First-principles data

With ωB97M-V/C-PCM//B3LYP-D4, we obtain for the aqueous cleavage of the Ge-Ge bond of GeH2(GeH3)-GeH3 (a cluster model of germanium) by OH⁻ with N(CH3)4⁺ (3 further explicit waters, etchant at 1 mol/L, its parts already together, direct path with no adduct) (remark: this method missed its lab check; no saddle was found, so a constrained structure stands in for it) a Gibbs free energy of TS1 (Ge–O formation, Ge–Ge cleavage and H transfer) relative to the separated reactants at 25 °C of 79.0 kJ/mol. Calculations on H₃PO₄-assisted hydrolysis of the Si–O bond in Si(OSiH₃)₂(CH₃)-OSiH₃ (a low-k organosilicate cluster model) in aqueous solution (microsolvated by 3 extra waters, 1 mol/L etchant, associative route) with r2SCAN-D4/SMD//B3LYP-D4 (remark: this method missed its lab check; in ωB97M-V/SMD it lies below a neighboring minimum, so is no barrier from that side) yield a Gibbs free energy of the first transition state (Si-O bond formation and 2 H transfers) relative to the separated reactants at 25 °C of 97.3 kJ/mol. Calculations on the rupture of the Si–O bond of the HSQ model compound SiH(OSiH₃)₂–OSiH₃ by the F⁻ anion in aqueous media (microsolvated by 3 extra waters, 1 mol/L etchant, associative route) with LC-ωPBE-D3(BJ)/SMD//B3LYP-D4 (remark: this method missed its lab check; in ωB97M-V/SMD it lies below a neighboring minimum, so is no barrier from that side) yield a free energy of the Si–F bond-forming transition state TS1 relative to the isolated reactants at 25 °C of 48.5 kJ/mol. Calculations on Si-Ge bond breaking by H2O in the water-solvated SiH₂(OH)-Ge(SiH₃)₃ cluster model of SiGe (pure water, 3 explicit water molecules added, via the associative pathway) with ωB97M-V/C-PCM//B3LYP-D4 (remark: this method missed its lab check; the vibrations don't confirm a saddle) yield a free energy of the Si–O bond-forming transition state TS1 relative to the isolated reactants at 25 °C of 53.5 kJ/mol.